Q: What does r2SCAN give for one impact of a neutral 50 eV Ar atom on rearranged form of amorphous Si3N4 with NH2 and NH (incident along the normal, on a line that passes 1.32 Å from N 3.1 Å below the top and 1.86 Å from N 2.8 Å below the top, slab at 0 K, at the moment of the greatest force on the projectile) (remark: not checked against measurements; one trajectory, not a mean; a learned potential made the glass)?
A: The potential energy V (zero for the slab at rest with the projectile far away) is 25.77 eV.

Q: What does RPBE on r²SCAN geometries give for one impact of a neutral 25 eV N atom on pristine (-111) facet of m-HfO2 (incident along the normal, aimed at a point 0.1 Å from the highest Hf atom, on a line that passes 1.69 Å from O at the top and 0.10 Å from Hf 0.9 Å below the top, slab at 0 K, at the moment of the greatest force on the projectile) (remark: not checked against measurements; one trajectory, not a mean)?
A: The potential energy V (zero for the slab at rest with the projectile far away) is 23.29 eV.